Computed values

| compound | symmetry | case | functional | remark | result |
|---|---|---|---|---|---|
| amorphous HfO2 on an amorphous In3GaZn2O8 substrate | - | O atom (bonded to 3 Hf at 2.12 to 2.34 Å; 3.5 Å from the defect's centre; 2.1 Å into the amorphous HfO2 from the interface) at an O vacancy (charge +2; 4.4 Å into the amorphous HfO2 from the interface) in a stack | HSE06 ΔSCF | atoms' shifts narrowly missed their lab check; one small model of the interface; includes a wider rearrangement of the stack; atoms move off their sites; the defect has rebonded away from its first site | O 1s core-level shift relative to the same atom in the defect-free structure 1.12 eV |
| a-HfO2/a-SiO2 capacitor with TiN(001) top and bottom electrodes and an extra 1.7 O atoms per nm² | - | O atom (bonded to 2 Si at 1.62 Å with an angle of 128°; 4.3 Å into the amorphous SiO2 from the electrode's outer plane) in a stack | PBEsol ΔSCF on r2SCAN geometries | atoms' shifts narrowly missed their lab check; one small model of the interface; the shift's zero is unsure by a few tenths of an eV; includes this model's interface dipole | core-level shift (CLS) of O 1s from its mean binding energy in amorphous HfO2 between 3 and 5.5 Å from the metal 1.12 eV; O 1s ΔBE (initial state only, vs. the a-HfO2 average taken 3–5.5 Å from the metal) -0.25 eV; final-state term of ΔEB(O 1s) relative to the mean line 3–5.5 Å from the metal in a-HfO2 1.37 eV |
| amorphous InGaZnO4 of low density (4.75 g/cm³) | - | O atom (neighbours Ga at 1.83 Å (which has 4 O), Zn at 1.98 Å (4 O), In at 2.09 Å (5 O)), defect-free, quenched sample 7 | HSE06 ΔSCF on r2SCAN geometries | not checked against measurements; a learned potential made the glass | O 1s core-level shift (CLS) from the mean O binding energy in the pristine film -0.07 eV |
| amorphous ZrO2 on an amorphous Al2O3 substrate | - | O atom (bonded to 3 Al at 1.75 to 1.98 Å; 4.5 Å from the defect's centre; 1.9 Å into the amorphous Al2O3 from the interface) at an O vacancy (charge 0; 0.6 Å into the amorphous ZrO2 from the interface) in a stack | HSE06 ΔSCF | atoms' shifts narrowly missed their lab check; one small model of the interface; includes this model's interface dipole | O 1s core-level shift with respect to the mean binding energy in the interior of a-ZrO2 without the defect 0.96 eV |
| TiN(001)/m-HfO2(010)/TiN(001) stack with 7.5 extra O atoms per nm² | - | O atom (bonded to 2 Ti at 1.76 to 2.13 Å and 1 Hf at 2.09 Å; 3.1 Å from the defect's centre; 2.0 Å into the monoclinic HfO2(010) from the electrode's outer plane) at Si on Hf's site (3.4 Å into the monoclinic HfO2(010) from the electrode's outer plane) in a stack | r2SCAN ΔSCF | atoms' shifts narrowly missed their lab check; one small model of the interface; the shift's zero is unsure by a few tenths of an eV | ΔEB(O 1s) with respect to the mean EB 3 to 5.5 Å from the metal in monoclinic HfO2(010) without the defect -0.81 eV |
| amorphous In-Ga-Zn-O (In:Ga:Zn = 2:1:3) | - | O atom (of a hydroxyl; neighbours In at 2.11 Å (which has 5 O), In at 2.25 Å (6 O); H at 0.980 Å; 0.98 Å from the defect) at interstitial H (charge -1; as a hydroxyl; nearest metals In at 2.5 Å, Zn at 2.7 Å, In at 2.8 Å, In at 2.8 Å and In at 3.1 Å) | HSE06 ΔSCF on r2SCAN geometries | a learned potential made the glass; it may ionize in a larger cell; metals trap two of the electrons, and in HSE06 such forms are almost never as stable as charge +1; includes a lasting rearrangement of the glass; without the cell's charged background, about 0.2 eV higher per unit of positive charge | O 1s core-level shift (CLS) from the mean O binding energy in the pristine film 0.93 eV |
| HfO2(001) (monoclinic, clean surface) | - | O atom (in C5H7O2; bonded to C, and to 2 Hf of the surface) of reacted acetylacetone (enol) (split into C5H7O2 (on Hf) and H (on O)), surface coverage 0.95 nm⁻² | r2SCAN ΔSCF on r2SCAN+rVV10 geometries | not checked against measurements; the surface is metastable, as it has a lower form; other products may be lower | O 1s binding energy shift relative to O bonded to C in gas-phase acetylacetone 1.04 eV; initial-state part of the O 1s shift (relative to O bonded to C in gaseous Hacac) 2.42 eV; final-state (screening) part of the O 1s shift (relative to O bonded to C in gaseous Hacac) -1.38 eV |
| amorphous In-Ga-Zn-O (In:Ga:Zn = 1:3:6) | - | O atom (of a hydroxyl; neighbours Zn at 2.02 Å (which has 4 O), In at 2.20 Å (6 O), In at 2.26 Å (6 O); H at 1.002 Å; 1.0 Å from the defect) at interstitial H (charge -1; as a hydroxyl; nearest metals Zn at 2.4 Å, Zn at 2.7 Å, In at 2.7 Å, In at 2.7 Å and In at 2.8 Å) | LAK ΔSCF on r2SCAN geometries | a learned potential made the glass; metals trap two of the electrons, and in HSE06 such forms are almost never as stable as charge +1; includes a lasting rearrangement of the glass; without the cell's charged background, about 0.2 eV higher per unit of positive charge | O 1s core-level shift (CLS) from the mean O binding energy in the pristine film 0.73 eV |
| rhombohedral LaAlO3 | - | N-for-O substitution (N_{O}), charge +3, atom: O with 1 N at 1.51 Å, 1 Al at 1.96 Å and 3 La at 2.47 to 2.85 Å, 1.5 Å from the defect | PBEsol ΔSCF on r2SCAN geometries | such values missed their lab check | O 1s core-level shift (CLS) referenced to the ideal bulk crystal 2.52 eV |
| rutile (TiO2) | - | O vacancy defect (Vac_{O}), charge +2, atom: O with 3 Ti at 1.78 to 1.98 Å, 4.0 Å from the defect | HSE06 ΔSCF on r2SCAN geometries | such values missed their lab check | O 1s core-level shift (CLS) referenced to the ideal bulk crystal 0.66 eV |
| SiO2-on-silicon system with (111) substrate orientation | - | O atom (bonded to 2 Si at 1.59 to 1.60 Å with an angle of 167°; 3.0 Å from the defect's centre; 5.9 Å into the amorphous SiO2 from the interface) at interstitial H (charge +1; 5.1 Å into the amorphous SiO2 from the interface) in a stack | HSE06 ΔSCF | atoms' shifts narrowly missed their lab check; one small model of the interface | O 1s core-level shift relative to the same atom in the defect-free structure 0.81 eV |
| amorphous In-Ga-Zn oxide (In:Ga:Zn = 1:3:2) | - | O atom (of those within 4 Å) whose 1s level changes most at an O vacancy holding one H (charge -1; with two electrons trapped on metals) | LAK ΔSCF on r2SCAN geometries | not checked against measurements; a learned potential made the glass; without the cell's charged background, about 0.2 eV higher per unit of positive charge; some sites may ionize in a larger cell; some sites aren't minima in HSE06; some sites include a lasting rearrangement of the glass; most sites are probably less stable than at charge +1 | average O 1s binding energy shift of 17 sites with respect to the O average in the defect-free film -0.32 eV; lowest O 1s core-level shift among 17 sites, relative to the mean O 1s binding energy of the defect-free film -1.19 eV; highest O 1s core-level shift among 17 sites, relative to the mean O 1s binding energy of the defect-free film 0.41 eV |
| amorphous In-Ga-Zn oxide (In:Ga:Zn = 1:1:2) | - | O atom (of a hydroxyl; neighbours In at 2.12 Å (which has 5 O), In at 2.17 Å (5 O); H at 0.981 Å; 0.98 Å from the defect) at interstitial H (charge -1; as a hydroxyl; nearest metals In at 2.5 Å, In at 2.6 Å, In at 2.8 Å, Zn at 2.8 Å and Ga at 3.0 Å) | LAK ΔSCF on r2SCAN geometries | a learned potential made the glass; metals trap two of the electrons, and in HSE06 such forms are almost never as stable as charge +1; includes a lasting rearrangement of the glass; without the cell's charged background, about 0.2 eV higher per unit of positive charge | O 1s core-level shift (CLS) from the mean O binding energy in the pristine film 1.16 eV |
| amorphous In-Ga-Zn oxide (In:Ga:Zn = 5:1:6) | - | O atom (neighbours Zn at 2.01 Å (which has 4 O), In at 2.14 Å (5 O), In at 2.23 Å (5 O), In at 2.32 Å (6 O)), defect-free, quenched sample 4 | LAK ΔSCF on r2SCAN geometries | not checked against measurements; a learned potential made the glass | O 1s core-level shift (CLS) from the mean O binding energy in the pristine film -0.21 eV |
| CH3-functionalized a-SiO2 with 4.1 Si-CH3 sites per nm² | - | O atom (in C7H6O; bonded to C, and to Si of the surface) of reacted benzaldehyde (turned into C8H9O (with CH3 from the slab, on Si)), surface coverage 0.69 nm⁻² | PBEsol ΔSCF on r2SCAN+rVV10 geometries | not checked against measurements; one small patch, and a learned potential made the glass; other products may be lower | core-level O 1s binding-energy shift (relative to O bonded to C in gaseous benzaldehyde) -0.61 eV |
| Al2O3-on-silicon system with (001) substrate orientation | - | O atom (bonded to 2 Si at 1.72 to 1.73 Å and 1 Al at 1.97 Å; 0.2 Å into the amorphous Al2O3 from the interface) in a stack | HSE06 ΔSCF | atoms' shifts narrowly missed their lab check; one small model of the interface | oxygen 1s binding energy minus its average over the interior of the amorphous Al2O3 layer 0.73 eV |
| TiN(111)/o-Hf0.5Zr0.5O2/TiN(111) capacitor | - | O atom (bonded to 3 Ti at 2.18 to 2.25 Å and 2 Zr at 2.26 to 2.27 Å; 1.3 Å outside the electrode's outer plane that the polarization points towards) in a stack | PBEsol ΔSCF on r2SCAN geometries | atoms' shifts narrowly missed their lab check; one small model of the interface; the stack's own moments are left out; the shift's zero is unsure by a few tenths of an eV | O 1s XPS chemical shift referenced to the mean line of atoms 3 to 5.5 Å from the metal in orthorhombic Hf0.5Zr0.5O2 -0.09 eV; initial-state part of the O 1s shift (relative to the mean line 3 to 5.5 Å from the metal in the orthorhombic Hf0.5Zr0.5O2) 0.45 eV; final-state (screening) part of the O 1s shift (relative to the mean line 3 to 5.5 Å from the metal in the orthorhombic Hf0.5Zr0.5O2) -0.54 eV |
| amorphous In-Ga-Zn-O (In:Ga:Zn = 2:2:1) | - | O atom (of a hydroxyl; neighbours Ga at 1.97 Å (which has 5 O), Ga at 1.99 Å (5 O), Zn at 2.37 Å (5 O); H at 0.990 Å; 0.99 Å from the defect) at interstitial H (charge +1; as a hydroxyl; nearest metals Ga at 2.3 Å, Ga at 2.5 Å, Ga at 2.5 Å, In at 2.6 Å and Zn at 3.0 Å) | r2SCAN ΔSCF | a learned potential made the glass; without the cell's charged background, about 0.2 eV higher per unit of positive charge | O 1s core-level shift (CLS) from the mean O binding energy in the pristine film 1.59 eV |
| Al2O3/GaN(0001) | - | O atom (bonded to 3 Al at 1.76 to 1.87 Å; 1.9 Å from the defect's centre; 3.9 Å into the amorphous Al2O3 from the interface at the Ga face (0001) of GaN) at an O vacancy (charge 0; 2.7 Å into the amorphous Al2O3 from the interface at the Ga face (0001) of GaN) in a stack | HSE06 ΔSCF | atoms' shifts narrowly missed their lab check; one small model of the interface; the glass has partly ordered | O 1s core-level shift relative to the same atom in the defect-free structure 0.94 eV |
| monoclinic HfO2(010) between Mo(110) electrodes with 5.6 more O per nm² | - | O atom (bonded to 4 Hf at 2.12 to 2.31 Å; 4.3 Å into the monoclinic HfO2(010) from the electrode's outer plane) in a stack | r2SCAN ΔSCF | atoms' shifts narrowly missed their lab check; one small model of the interface; the shift's zero is unsure by a few tenths of an eV | O 1s core-level shift with respect to the mean binding energy 3–5.5 Å from the metal in m-HfO2(010) 0.32 eV |
| amorphous Al2O3 on an amorphous In3GaZn2O8 substrate | - | O atom (bonded to 1 Zn at 1.89 Å and 2 In at 2.02 to 2.03 Å; 7.1 Å into the amorphous In3GaZn2O8 from the interface) in a stack | PBEsol ΔSCF on HSE06 geometries | atoms' shifts narrowly missed their lab check; one small model of the interface | oxygen 1s binding energy minus its average over the interior of the amorphous In3GaZn2O8 layer -0.97 eV; initial-state O 1s CLS (vs. a-In3GaZn2O8 interior average) -1.11 eV; electronic relaxation contribution to the O 1s BE shift from the average over interior oxygen atoms of the amorphous In3GaZn2O8 0.14 eV |
| amorphous InZnO_x (In/Zn = 1/2) | - | O atom (neighbours Zn at 1.92 Å (which has 4 O), Zn at 1.94 Å (3 O), Zn at 2.05 Å (4 O), In at 2.14 Å (6 O); 2.52 Å from the defect) at an O vacancy (charge 0; the missing O was bonded to 2 In and 2 Zn; nearest metals Zn at 1.7 Å, In at 1.8 Å, In at 2.1 Å, Zn at 2.9 Å and Zn at 3.5 Å) | HSE06 ΔSCF on r2SCAN geometries | not checked against measurements; a learned potential made the glass; it may ionize in a larger cell | O 1s core-level shift (CLS) from the mean O binding energy in the pristine film 0.09 eV |
| bare Ir(111) surface | - | O atom (bonded to H and C, and to Ir of the surface; donating an H bond to O) of intact adsorbed hexafluoroacetylacetone (enol), surface coverage 0.98 nm⁻² | r2SCAN ΔSCF on r2SCAN+rVV10 geometries | not checked against measurements | core-level O 1s binding-energy shift (relative to O bonded to H and C in gaseous Hhfac, after adding the adsorbate-free surface's work function) -2.70 eV; initial-state part of the O 1s shift (relative to O bonded to H and C in gaseous Hhfac, after adding the adsorbate-free surface's work function) 0.19 eV; final-state (screening) part of the O 1s shift (relative to O bonded to H and C in gaseous Hhfac, after adding the adsorbate-free surface's work function) -2.89 eV |
| cubic C | Fd-3m, #227 | O substitutional (O_{C}), charge +2, atom: O with 4 C at 1.67 Å, part of the defect | HSE06 ΔSCF on r2SCAN geometries | such values missed their lab check; less sure, as charge may have moved towards the hole | O 1s BE shift referenced to the O_i defect with charge 0 4.66 eV |
| hydroxylated bixbyite Y2O3(111), with 3.1 bridging OH per nm² | - | O atom (in ClMoO2; bonded to Mo, and to Y of the surface; one of 2 alike) of the adsorbed product of the step O-H* + MoO2Cl2 → O-MoO2Cl* + HCl, coverage 0.52 per nm² | r2SCAN ΔSCF on r2SCAN+rVV10 geometries | not checked against measurements; the product may have lower forms; less sure, as electrons probably drifted into a level that the hole pulls down | O 1s BE shift (reference: O attached to Mo in MoO2Cl2 vapor) -2.66 eV; O 1s BE shift due to final-state effects, referenced to O bound to Mo in MoO2Cl2 vapor -1.24 eV |
| bare NiSi(010), in the setting Pnma, whose b is the shortest axis | - | O atom (bonded to C, and to Si of the surface) of intact adsorbed EtCOOH, coverage 0.89 per nm² | r2SCAN ΔSCF on r2SCAN+rVV10 geometries | not checked against measurements; the thin slab distorts; the surface is metastable, as it has a lower form; at best metastable, as a reacted form is lower; a bond of the surface opens | core-level O 1s binding-energy shift (relative to O bonded to C in gaseous EtCOOH, after adding the adsorbate-free surface's work function) -1.99 eV; initial-state part of the O 1s shift (relative to O bonded to C in gaseous EtCOOH, after adding the adsorbate-free surface's work function) 1.09 eV; final-state (screening) part of the O 1s shift (relative to O bonded to C in gaseous EtCOOH, after adding the adsorbate-free surface's work function) -3.08 eV |
| amorphous In-Ga oxide (In:Ga = 1:1) | - | O atom (neighbours Ga at 1.84 Å (which has 4 O), In at 2.08 Å (6 O), In at 2.10 Å (5 O); 2.47 Å from the defect) at an O vacancy (charge 0; the missing O was bonded to 3 In and 1 Ga; nearest metals Ga at 1.7 Å, In at 2.0 Å, In at 2.5 Å, In at 2.7 Å and In at 3.2 Å) | r2SCAN ΔSCF | not checked against measurements; a learned potential made the glass; it may ionize in a larger cell | O 1s core-level shift (CLS) from the mean O binding energy in the pristine film -0.09 eV |
| amorphous Al2O3 on an amorphous SiO2 substrate | - | O atom (bonded to 2 Si at 1.77 to 1.79 Å and 1 Al at 1.91 Å; 4.6 Å from the defect's centre; 0.4 Å into the amorphous Al2O3 from the interface) at an O vacancy (charge +2; 0.6 Å into the amorphous Al2O3 from the interface) in a stack | r2SCAN ΔSCF on HSE06 geometries | atoms' shifts narrowly missed their lab check; one small model of the interface | O 1s core-level shift with respect to the mean binding energy in the interior of a-Al2O3 without the defect 3.00 eV |
| a-Al2O3 on SnO(001) | - | O atom (bonded to 4 Al at 1.79 to 2.17 Å; 5.7 Å into the amorphous Al2O3 from the interface) in a stack | HSE06 ΔSCF on HSE06+D3(BJ) geometries | atoms' shifts narrowly missed their lab check; one small model of the interface; includes this model's interface dipole | EB − ⟨EB⟩ for O 1s (average taken inside the SnO) 1.85 eV |
| amorphous In-Ga-Zn-O (In:Ga:Zn = 2:1:1) | - | O atom (neighbours Ga at 1.80 Å (which has 4 O), Zn at 1.96 Å (4 O), In at 2.12 Å (6 O); 3.21 Å from the defect) at interstitial H (charge -1; as H on metal; nearest metals Zn at 1.6 Å, In at 1.8 Å, In at 3.2 Å, In at 3.4 Å and Ga at 3.5 Å) | LAK ΔSCF on r2SCAN geometries | not checked against measurements; a learned potential made the glass; usually not the lowest form at this charge; includes a lasting rearrangement of the glass; without the cell's charged background, about 0.2 eV higher per unit of positive charge | O 1s core-level shift (CLS) from the mean O binding energy in the pristine film -0.33 eV |
| TiN(001)/m-ZrO2(010)/TiN(001) stack with 5.5 extra O atoms per nm² | - | O atom (bonded to 3 Zr at 2.08 to 2.24 Å and 1 La at 2.34 Å; bonded to the added La; 4.6 Å into the monoclinic ZrO2(010) from the electrode's outer plane) at La on Zr's site (2.8 Å into the monoclinic ZrO2(010) from the electrode's outer plane) in a stack | LAK ΔSCF on r2SCAN geometries | atoms' shifts narrowly missed their lab check; one small model of the interface; includes a wider rearrangement of the stack | O 1s core-level shift relative to the same atom in the defect-free structure -0.33 eV |
| amorphous HfO2 on amorphous InGa3Zn2O8 | - | O atom (bonded to 1 Zn at 1.99 Å and 2 Hf at 1.99 to 2.14 Å; at the interface) in a stack | HSE06 ΔSCF | atoms' shifts narrowly missed their lab check; one small model of the interface | oxygen 1s binding energy minus its average over the interior of the amorphous InGa3Zn2O8 layer -0.85 eV |